Simulation summary

| crystal | system | functional | remark | result |
|---|---|---|---|---|
| reaction Rh(cod)(Cp)* → Rh(cyclo[CCH2CH2CHCHCH2CH2CH])(Cp)* + H* on Rh(211) precovered with 7.9 O per nm² | 1.78 nm² cell, cod: 1,5-cyclooctadiene | harmonic transition-state theory on RPBE//rev-vdW-DF2 | the surface itself rearranges; the layer rearranges into a higher form than its reference, and a lower one may exist; an adsorbate's ring lies on the surface, and has nearly left its metal; the barrier may be too high, as the path starts above the reactants' lowest state; may be too fast, as any rise to the separated fragments isn't counted; the reactant is unbound in this method, so this means little | log10 of the rate constant of the forward reaction in s⁻¹ at 200 °C 8.6; log10 of the rate constant of the forward reaction in s⁻¹ at 300 °C 9.4; log10 of the rate constant of the forward reaction in s⁻¹ at 400 °C 10.1 |
| luzonite AlAs4Ga3 | Zn_Ga center, alloy with an ordered atomic arrangement | DD-RSH-CAM | this method missed its lab check | highest stable charge state 0.00 e; lowest thermodynamically stable charge state -1 e |
| Ge(100)-(2×1) with two H atoms per dimer, one at each end | Zn atom (in C2H5Zn; bonded to C, and to Ge of the surface) of the adsorbed product of the step Ge-H* + ZnEt2 → Ge-ZnEt* + C2H6, surface concentration Γ = 0.78 nm⁻² | r2SCAN ΔSCF on r2SCAN+rVV10 geometries | not checked against measurements; the product may have lower forms | core-level Zn 2p3/2 binding-energy shift relative to Zn bonded to 2 C in gaseous ZnEt2 -1.36 eV; initial-state part of the Zn 2p3/2 shift (relative to Zn bonded to 2 C in gaseous ZnEt2) 0.74 eV; final-state (screening) part of the Zn 2p3/2 shift (relative to Zn bonded to 2 C in gaseous ZnEt2) -2.10 eV |
| free monolayer of h-BN | one impact of a neutral 50 eV Ar atom, incident at 30° from the normal, on a line that passes 1.01 Å from N at the top and 0.24 Å from B at the top, slab at 0 K | RPBE on r2SCAN geometries | not checked against measurements; one trajectory, not a mean | ΔE from the pre-impact slab and free projectile to the relaxed slab and everything that left it, at rest 15.49 eV |